{"formula": "As1 Mn2 Na1 S1", "sg": "P3m1", "xc": "r²SCAN", "net spin moment [μB per atom]": 0.00}
{"formula": "O10 Ti7", "sg": "Cm", "xc": "r2SCAN+U", "net spin moment [μB per atom]": 0.03}
{"formula": "B1 Ba2 Cu1 S4", "sg": "Fddd", "xc": "GGA-PBE", "net spin moment [μB per atom]": 0.00}
{"formula": "Cs2 F6 Hg1 Si1", "sg": "Fm3̄m", "xc": "r²SCAN", "net spin moment [μB per atom]": 0.00}
{"formula": "Li1 Na1 O6 V2", "sg": "C2/c", "xc": "r2SCAN+U", "net spin moment [μB per atom]": 0.00}
{"formula": "In1 Na1 O6 Pd2", "sg": "Cmcm", "xc": "r²SCAN", "net spin moment [μB per atom]": 0.00}
{"formula": "B2 Be1 Lu2 O7", "sg": "P4̄2₁m", "xc": "HSE06", "net spin moment [μB per atom]": 0.00}
{"formula": "Cr2F7", "sg": "Imma", "xc": "r²SCAN", "net spin moment [μB per atom]": 0.00}
{"formula": "Co5 Zr1", "sg": "P6/mmm", "xc": "r²SCAN", "net spin moment [μB per atom]": 1.24}
{"formula": "LaY2O3Br3", "sg": "Pmmn", "xc": "r²SCAN", "net spin moment [μB per atom]": 0.00}
{"formula": "F6 K2 Ni1 Pd1", "sg": "I4/m", "xc": "r2SCAN+U", "net spin moment [μB per atom]": 0.00}
{"formula": "Li2 Mg1 Se4 Si1", "sg": "P2₁/c", "xc": "r2SCAN+rVV10", "net spin moment [μB per atom]": 0.00}
{"formula": "K35F39", "sg": "P-1", "xc": "r2SCAN+rVV10", "net spin moment [μB per atom]": 0.00}
{"formula": "O6 Ru1 Sr2 Ti1", "sg": "I4/m", "xc": "r2SCAN+U", "net spin moment [μB per atom]": 0.20}
{"formula": "Cl2 O8 Sr1", "sg": "P1̄", "xc": "r²SCAN", "net spin moment [μB per atom]": 0.00}
{"formula": "NdAsO4", "sg": "I41/a", "xc": "r²SCAN", "remark": "4f moments left out", "net spin moment [μB per atom]": 0.00}
{"formula": "LiCoFe4O8", "sg": "R3m", "xc": "r²SCAN", "net spin moment [μB per atom]": 1.00}
{"formula": "Cu1 Nb3 Re2 Ti2", "sg": "R3̄m", "xc": "r²SCAN", "net spin moment [μB per atom]": 0.00}
{"formula": "Ag3 Cr1 O4", "sg": "Amm2", "xc": "r2SCAN+U", "net spin moment [μB per atom]": 0.12}
{"formula": "Cr1 O3 Sr1", "sg": "Pm3̄m", "xc": "r2SCAN+U", "net spin moment [μB per atom]": 0.00}
{"formula": "Fe2 N4 Na3", "sg": "P1̄", "xc": "r²SCAN", "net spin moment [μB per atom]": 0.00}
{"formula": "Cr1 O6 Sr1 Te1", "sg": "C2/c", "xc": "r2SCAN+U+rVV10", "net spin moment [μB per atom]": 0.00}
{"formula": "Al2 Pa1", "sg": "P6₃/mmc", "xc": "r²SCAN", "remark": "the magnetic order is undecided", "net spin moment [μB per atom]": 0.25}
{"formula": "B6 Cu1 S3", "sg": "R3̄", "xc": "GGA-PBE", "net spin moment [μB per atom]": 0.00}
{"formula": "Hf1 S3 Tl2", "sg": "C2/m", "xc": "r²SCAN", "net spin moment [μB per atom]": 0.00}
{"formula": "N2 Na1 Nb1", "sg": "P6₃/mmc", "xc": "r²SCAN", "net spin moment [μB per atom]": 0.00}
{"formula": "Co3 Mn4 O8", "sg": "R3̄m", "xc": "r2SCAN+U", "net spin moment [μB per atom]": 0.60}
{"formula": "Al3 Pd1 W6", "sg": "P4/mmm", "xc": "GGA-PBE", "net spin moment [μB per atom]": 0.00}
{"formula": "Ge2 K2 O7 Pb2", "sg": "P3̄", "xc": "r²SCAN", "net spin moment [μB per atom]": 0.00}
{"formula": "Cl4 Mg1 Tl2", "sg": "Pbam", "xc": "r²SCAN", "net spin moment [μB per atom]": 0.00}
{"formula": "B1 O4 Ta1", "sg": "Pmma", "xc": "HSE06", "net spin moment [μB per atom]": 0.00}
{"formula": "L12 TaIr3", "sg": "Pm-3m", "xc": "r²SCAN", "net spin moment [μB per atom]": 0.00}